When hexagonal Ga₂FeZr₃Hf₃ (P-62m) is calculated with r2SCAN, the occupation n_5d per Hf atom is 3.0, the band center ε_5d − E_F of occupied Hf states is -1.64 eV, the occupation n_4d per Zr atom is 3.0, the band center ε_4d − E_F of occupied Zr states is -1.43 eV, the occupation n_3d per Fe atom is 6.9 and the band center ε_3d − E_F of occupied Fe states is -2.02 eV.
We ran r2SCAN+U on Rb2MgPu3O12 (P-1) and found that its absolute value of the nuclear quadrupole coupling constant of magnesium is 1.40 MHz and its frequency of the uppermost Mg NQR line is 0.385 MHz.
We ran r2SCAN on tetragonal Ca₂SrAsN (P4/mmm) and found that its elastic constant C11 is 141 GPa, its elastic constant C12 is 29.5 GPa, its elastic constant C13 is 18.0 GPa, its elastic constant C33 is 137 GPa, its elastic constant C44 is 41.8 GPa and its elastic constant C66 is 56.3 GPa.
When monoclinic BaPdO₅As (C2/c) is calculated with r2SCAN, the slope of E_g versus pressure is -36.0 meV/GPa, the calculated band-gap deformation potential dE_g/d ln V is 2.05 eV, the calculated slope of the minimum direct gap vs. ln(V/V_0) is 0.44 eV, the logarithmic volume derivative of the magnetic moment is 0.24 and the bulk modulus B is 56.9 GPa.
When Ag2PdIrF8 (P-1) is calculated with r2SCAN, the magnetic moment per atom is 0.0 μB/atom.
When monoclinic Ti₈K₂O₁₇ (C2/m) is calculated with r2SCAN shifted to the HSE06 gap, the refractive index n (λ → ∞) is 2.07, the ion-clamped dielectric constant is 4.30, the refractive index at a wavelength of 589 nm is 2.14, the optical anisotropy Δn in the long-wavelength limit is 0.161, the birefringence at 589 nm is 0.179 and the reciprocal dispersive power is 23.
When tetragonal GaCoGe (P4/nmm) is calculated with r2SCAN, the σ_abs/V for a small spherical nanoparticle in water at λ = 400–700 nm is 9.5 μm²/μm³ and the σ_abs/V for a small spherical nanoparticle in water at λ = 700–1350 nm is 7.5 μm²/μm³.
When monoclinic V₁₈Li₂O₃₉ (C2/m) is calculated with HSE06, the max. abs. magnetic moment per V atom (within atomic spheres) is 0.87 Bohr magnetons and the max. abs. magnetic moment per O atom (within atomic spheres) is 0.22 Bohr magnetons.
When monoclinic AuCoS₂ (P2/c) is calculated with HSE06, the calculated minimum direct band gap is 0.78 eV, the calculated energy gap including spin-orbit interaction is 0.67 eV and the calculated lowest direct energy gap with spin–orbit effects is 0.69 eV.
We ran r2SCAN shifted to the HSE06 gap on GdHoCu2O2S2 (P4mm) and found that its refractive index n (λ → ∞) is 2.51, its ion-clamped dielectric constant is 6.28, its refractive index at a wavelength of 589 nm is 2.65, its optical anisotropy Δn in the long-wavelength limit is 0.099, its birefringence at 589 nm is 0.133 and its threshold energy for direct absorption of 1 per micrometer is 2.75 eV.
When monoclinic Zn₂BaF₆ (C2/m) is calculated with r2SCAN, the main component V_zz of the EFG tensor at Ba is 10.6 ×10²¹ V/m², the quadrupole asymmetry parameter for barium is 0.37, the absolute value of the nuclear quadrupole coupling constant of barium is 60.5 MHz, the frequency of the uppermost Ba NQR line is 31.0 MHz, the main component V_zz of the EFG tensor at Zn is 3.96 ×10²¹ V/m² and the quadrupole asymmetry parameter for zinc is 0.72.
We ran r2SCAN on orthorhombic RuNiCoW (Pmmm) and found that its closest Co–Ni contact distance is 2.59 Å and its closest W–Ru contact distance is 2.59 Å.
We ran HSE06 on Gd2MgCoO6 (R-3) and found that its max. abs. magnetic moment per Gd atom (within atomic spheres) is 6.87 Bohr magnetons and its max. abs. magnetic moment per Co atom (within atomic spheres) is 0.98 Bohr magnetons.
When orthorhombic AlNi₂Ba (Pmmn) is calculated with r2SCAN, the unscreened intraband plasma energy is 3.49 eV, the lowest unscreened intraband plasma energy over electric-field directions is 1.51 eV, the ħω of the lowest plasmon is 10.04 eV, the localised surface plasmon Q factor (−ε_1/ε_2) for 633 nm light is 0.09, the total solar absorptance of an opaque surface is 43 % and the luminous transmittance of a 10 nm thick film is 30 %.
We ran r2SCAN on orthorhombic RhTi₃ (Immm) and found that its maximum integrated spin magnetization within an atomic sphere is 0.24 Bohr magnetons.
When tetragonal PtMnZr₂ (P4/mmm) is calculated with r2SCAN, the absolute value of the nuclear quadrupole coupling constant of manganese is 13.5 MHz and the frequency of the uppermost Mn NQR line is 4.04 MHz.